According to PET-OMat-S (machine-learned potential), In₂AlGaNSb₃ in No. 25 (remark: doubtful: the cell and its end members may not have kept one structure) has a formation energy referenced to the Pmm2 phases of In₂Al₂NSb₃ and In₂Ga₂NSb₃ of 36.66 meV per atom.